DFT results

We ran r²SCAN on monoclinic Co3Ni2O8 (space group C2/m) and found that its density of states within about 0.4 eV of the Fermi energy is 0.423 states/eV per atom, its near-EF spin polarization is 14.13 % and its highest spin magnetic moment among all atomic sites is 1.434 Bohr magnetons.
When cubic CaAlF6 (space group Fm-3m) is calculated with r²SCAN, the density of states within about 0.4 eV of the Fermi energy is 1.057 states/eV per atom.
When a neutral Sb vacancy (5-fold site) in BaAgCuSb2 (space group P4/nmm) (30-atom cell) is calculated with PBEsol, the density of states within about 0.4 eV of the Fermi energy is 0.356 states/eV per atom.
We ran MS-PBEl on a neutral C interstitial in RhPdIn2 (space group P4/mmm) (32-atom cell) and found that its density of states within about 0.4 eV of the Fermi energy is 0.393 states/eV per atom.
We ran PBEsol on orthorhombic Zr4AgAu3Zn8 (space group Imm2) and found that its density of states within about 0.4 eV of the Fermi energy is 0.478 states/eV per atom and its mixing enthalpy with respect to Cmcm ZrAuZn2 and Cmcm ZrAgZn2 is 0.989 meV/atom.
We ran SOGGA on orthorhombic TaWMoP3 (space group Pmm2) and found that its density of states within about 0.4 eV of the Fermi energy is 0.370 states/eV per atom.
We ran r²SCAN on a V_Cu^0 center (next to 10 Cu and 2 Zn) in cubic Cu7Zn (space group Fm-3m) (32-atom host supercell) and found that its density of states within about 0.4 eV of the Fermi energy is 0.291 states/eV per atom.
When trigonal TaTi2SiC4 (space group P3m1) is calculated with PBEsol, the density of states within about 0.4 eV of the Fermi energy is 0.248 states/eV per atom.
When an O_i^0 center in cubic Ca4Cu (space group Pm-3m) (40-atom host supercell) is calculated with HSE06 (remark: doubtful), the density of states within about 0.4 eV of the Fermi energy is 0.721 states/eV per atom.
We ran r²SCAN on a Li_Pd center in cubic Ba4Pd3 (space group I-43d) (1/12 substitution) and found that its density of states within about 0.4 eV of the Fermi energy is 0.571 states/eV per atom.
When Pt6Ga8Si (space group R-3) is calculated with HSE12s, the density of states within about 0.4 eV of the Fermi energy is 0.184 states/eV per atom.
When a Sn_Al center in rhombohedral Rh3Ga2Al2 (space group R-3m) (1/8 substitution) is calculated with HSE06, the density of states within about 0.4 eV of the Fermi energy is 0.330 states/eV per atom.
We ran SOGGA on hexagonal PdCoGe (space group P-62m) (remark: not the ground state) and found that its density of states within about 0.4 eV of the Fermi energy is 1.061 states/eV per atom, its near-EF spin polarization is -68.78 % and its highest spin magnetic moment among all atomic sites is 1.147 Bohr magnetons.
When a Tl_Ga center in tetragonal La2Au4GaGe3 (space group P-4m2) (1/4 substitution) is calculated with r2SCAN+SOC, the density of states within about 0.4 eV of the Fermi energy is 0.352 states/eV per atom.
We ran revTPSS on a Zn_Nb center in WC-type NbN (x_Zn = 25%) and found that its density of states within about 0.4 eV of the Fermi energy is 0.447 states/eV per atom.
We ran OFR2 on tetragonal Cr12Ga2Sn (space group I4/m) and found that its density of states within about 0.4 eV of the Fermi energy is 0.668 states/eV per atom.
We ran rVV10 on a Ti_Nb center in monoclinic PdNb2S6 (space group C2/m) (1/6 substitution) and found that its density of states within about 0.4 eV of the Fermi energy is 0.231 states/eV per atom.
We ran PBEsol on hexagonal Ni3Zn4 (space group P6_3/m) and found that its density of states within about 0.4 eV of the Fermi energy is 0.571 states/eV per atom.
We ran HLE17 on a H_i^0 center in orthorhombic HfWMo2Si8 (space group Cmmm) (24-atom host supercell) and found that its density of states within about 0.4 eV of the Fermi energy is 0.223 states/eV per atom.
When a V_La^0 center (next to 6 Te) in cubic La4PoTe3 (space group Pm-3m) (32-atom host supercell) is calculated with LDA+SOC, the density of states within about 0.4 eV of the Fermi energy is 0.747 states/eV per atom.
We ran AM05 on a Pt_Au center (3-fold site) in monoclinic Sr3Au4Al2 (space group C2/m) (1/12 substitution) and found that its density of states within about 0.4 eV of the Fermi energy is 0.533 states/eV per atom.
We ran r²SCAN on a V_Ni^0 center (site 3 of 3) in hexagonal CoNi7 (space group P-6m2) (24-atom host supercell) and found that its density of states within about 0.4 eV of the Fermi energy is 1.284 states/eV per atom, its near-EF spin polarization is -77.41 %, its total magnetic moment per cell is 20.65 Bohr magnetons and its highest spin magnetic moment among all atomic sites is 2.096 Bohr magnetons.
We ran optB86b-vdW on a Ni_Co center (site 1 of 7) in trigonal Co7Ag5Cu2 (space group P3m1) (x_Ni = 14.3%) and found that its density of states within about 0.4 eV of the Fermi energy is 0.813 states/eV per atom, its near-EF spin polarization is -58.82 %, its total magnetic moment per cell is 10.72 Bohr magnetons and its highest spin magnetic moment among all atomic sites is 1.733 Bohr magnetons.
We ran LDA on TiMoAlN (space group P-3m1) and found that its density of states within about 0.4 eV of the Fermi energy is 0.615 states/eV per atom.